Within the study of a defect (r2SCAN, against HSE06's band edges, with one trapped carrier's self-interaction removed), an Al dopant on a Si site (Al_Si) in AgInSiSe4 in I-4 is found to have a mid-gap defect formation energy in the most favourable chemical-potential limit of 0.13 eV.
A F dopant on a N site (F_N) in ordered Ga0.75Al0.25N in Pmn2_1 was studied in the study of a defect (r2SCAN, against HSE06's band edges), where its mid-gap defect formation energy in the most favourable chemical-potential limit equals 1.96 eV.
Within r2SCAN+rVV10, BiGaHf2Ti4O16 in P2/c is found to have an E_form of -3.0 eV/atom.
Mg3IrO6 in Ia-3 was studied in r2SCAN, where its K0 equals 149 GPa.
Within the study of adsorption in BEEF-vdW (on RPBE's structures), Ag8ZnAl7O16(01-12) in R-3m (slab: large) is found to have a Bayesian error estimate σ for the adsorption energy of oxygen (BEEF-vdW) of 0.12 eV, a σ(E_ads) of OOH from the BEEF-vdW ensemble of 0.34 eV and a BEEF-vdW ensemble spread of the difference between the O* and OOH* binding energies of 0.29 eV.
Zr5O4N4(1 0 0) in F-43m was studied in r2SCAN, where its ionization potential (IP) equals 5.3 eV.
Within r2SCAN, B2 RhAl in Pm-3m is found to have a V/N of 13 Å³ per atom.
Within r2SCAN, KMnW2O8 in P-1 is found to have a V/N of 13 Å³ per atom.